Calculated properties

gas-phase dissociation Mo(Me-amd)2⁺ → Mo(Me-amd)⁺ + Me-amd, Me-amd: N,N'-dimethylacetamidinato by ωB97M-V//ωB97X-D3(BJ) (remark: not checked against measurements) => dissociation energy at 0 K 4.56 eV
formation of separated InH⁻ and NH3 from the weakly bound fragment complex InH(NH3)⁻ in the gas phase by ωB97M-V//ωB97X-D3(BJ) (remark: not checked against measurements) => dissociation energy at 0 K 0.16 eV
gas-phase dissociation SnMeEt⁺ → SnMe⁺ + C2H5 by ωB97M-V//ωB97X-D3(BJ) (remark: not checked against measurements) => dissociation energy at 0 K 1.38 eV
gas-phase dissociation GaMe(SiMe3)⁺ → Ga(SiMe3)⁺ + CH3 by ωB97M-V//ωB97X-D3(BJ) (remark: not checked against measurements) => dissociation energy at 0 K 2.86 eV
gas-phase dissociation AlMe(SiH3)⁻ → AlMe + SiH3⁻ by ωB97M-V//ωB97X-D3(BJ) (remark: not checked against measurements) => dissociation energy at 0 K 1.29 eV
the gas-phase dissociation YCl2(OEt)⁻ → YCl(OEt)⁻ + Cl by ωB97M-V//ωB97X-D3(BJ) (remark: not checked against measurements) => dissociation energy at 0 K 5.25 eV
gas-phase dissociation Ir(hfac)(C2H4)⁺ → Ir(hfac) + C2H4⁺, hfac: hexafluoroacetylacetonato by ωB97M-V//ωB97X-D3(BJ) (remark: not checked against measurements) => dissociation energy at 0 K 5.04 eV
gas-phase dissociation 1,3-C4H6⁺ → CH2CHCCH2⁺ + H, parent molecule: 1,3-butadiene by ωB97M-V//ωB97X-D3(BJ) (remark: not checked against measurements) => dissociation energy at 0 K 2.85 eV
gas-phase fragmentation [BHI2]⁺ (rearranged structure) → [BI2]⁺ + H by ωB97M-V//ωB97X-D3(BJ) (remark: not checked against measurements) => dissociation energy at 0 K 1.68 eV
gas-phase dissociation LaMe2⁺ → LaMe + CH3⁺ by ωB97M-V//ωB97X-D3(BJ) (remark: not checked against measurements) => dissociation energy at 0 K 7.14 eV
SH⁻ loss from Ti(SH)4⁻ to form Ti(SH)3 in the gas phase by ωB97M-V//ωB97X-D3(BJ) (remark: not checked against measurements; unsure, as CCSD(T) disagrees) => dissociation energy at 0 K 3.26 eV
gas-phase dissociation NEtMe2⁺ → NEtMe⁺ (rearranged) + CH3, parent molecule: ethyldimethylamine by ωB97M-V//ωB97X-D3(BJ) (remark: not checked against measurements) => dissociation energy at 0 K 0.83 eV
gas-phase dissociation GeCl3(SMe)⁻ → GeCl2(SMe) + Cl⁻ by ωB97M-V//ωB97X-D3(BJ) (remark: not checked against measurements) => dissociation energy at 0 K 1.82 eV
unimolecular decomposition RuFCl⁻ → Cl + RuF⁻ in vacuum by ωB97M-V//ωB97X-D3(BJ) (remark: not checked against measurements) => dissociation energy at 0 K 5.35 eV
gas-phase dissociation GeH2MeCl⁻ → GeH2Cl + CH3⁻ by ωB97M-V//ωB97X-D3(BJ) (remark: not checked against measurements; the ion is at best metastable; a dipole-bound anion wouldn't show in this basis) => dissociation energy at 0 K 3.29 eV
gas-phase dissociation Mg(OH)(OtBu)⁻ → Mg(OH)⁻ + OtBu by ωB97M-V//ωB97X-D3(BJ) (remark: not checked against measurements) => dissociation energy at 0 K 3.27 eV
gas-phase dissociation GeMe3(NCO)⁻ → GeMe3 + NCO⁻ by ωB97M-V//ωB97X-D3(BJ) (remark: not checked against measurements; the ion is at best metastable; a dipole-bound anion wouldn't show in this basis) => dissociation energy at 0 K 0.30 eV
gas-phase dissociation Htfac⁺ (rearranged) → CH3C(O)CHCCF3⁺ (as loosely held pieces) + OH, parent molecule: trifluoroacetylacetone (enol) by ωB97M-V//ωB97X-D3(BJ) (remark: not checked against measurements) => dissociation energy at 0 K 3.36 eV
ZrF3⁺ + NH2 dissociation channel of isolated ZrF3(NH2)⁺ by ωB97M-V//ωB97X-D3(BJ) (remark: not checked against measurements) => dissociation energy at 0 K 2.44 eV
the gas-phase dissociation IrO2I⁻ → IrO2⁻ + I by ωB97M-V//ωB97X-D3(BJ) (remark: not checked against measurements) => dissociation energy at 0 K 1.53 eV
reaction SnO(OH)2⁺(g) → SnO(OH)(g) + OH⁺(g) by ωB97M-V//ωB97X-D3(BJ) (remark: not checked against measurements) => dissociation energy at 0 K 6.22 eV
unimolecular decomposition Si(O)H⁻ → H + SiO⁻ in vacuum by ωB97M-V//ωB97X-D3(BJ) (remark: not checked against measurements) => dissociation energy at 0 K 2.85 eV
Pd⁺ + OAc dissociation channel of gaseous Pd(OAc)⁺ by ωB97M-V//ωB97X-D3(BJ) (remark: not checked against measurements) => dissociation energy at 0 K 2.47 eV
the gas-phase dissociation TiCp(NMe2)3⁻ → Ti(NMe2)3 + Cp⁻ by ωB97M-V//ωB97X-D3(BJ) (remark: not checked against measurements) => dissociation energy at 0 K 2.26 eV
gas-phase dissociation Hguan⁺ → (CH3)2CHNHC(N(CH3)2)NC(CH3)2 + H⁺, parent molecule: N,N'-diisopropyl-N'',N''-dimethylguanidine by ωB97M-V//ωB97X-D3(BJ) (remark: not checked against measurements) => dissociation energy at 0 K 10.07 eV
gas-phase dissociation SiMe(OMe)3⁺ → Si(OMe)3 + CH3⁺ by ωB97M-V//ωB97X-D3(BJ) (remark: not checked against measurements) => dissociation energy at 0 K 4.47 eV
gas-phase dissociation ReO(OMe)⁻ → ReO + OCH3⁻ by ωB97M-V//ωB97X-D3(BJ) (remark: not checked against measurements; a ground state's spin is unsure; lacks the spin-orbit correction) => dissociation energy at 0 K 4.66 eV
the gas-phase dissociation Sc(vinyl)Cl2⁻ (rearranged) → Sc(vinyl)Cl + Cl⁻ by ωB97M-V//ωB97X-D3(BJ) (remark: not checked against measurements) => dissociation energy at 0 K 2.93 eV
the gas-phase dissociation AlH(NH2)2⁺ → Al(NH2)2⁺ + H by ωB97M-V//ωB97X-D3(BJ) (remark: not checked against measurements) => dissociation energy at 0 K 1.10 eV
the gas-phase dissociation MoClBr2⁻ → MoClBr + Br⁻ by ωB97M-V//ωB97X-D3(BJ) (remark: not checked against measurements) => dissociation energy at 0 K 2.67 eV
gas-phase bond cleavage in ClF5⁻ yielding ClF4 + F⁻ by ωB97M-V//ωB97X-D3(BJ) (remark: not checked against measurements) => dissociation energy at 0 K 2.45 eV
gas-phase dissociation P(SiH3)2⁺ (rearranged) → P(SiH3) + SiH3⁺ by ωB97M-V//ωB97X-D3(BJ) (remark: not checked against measurements) => dissociation energy at 0 K 3.60 eV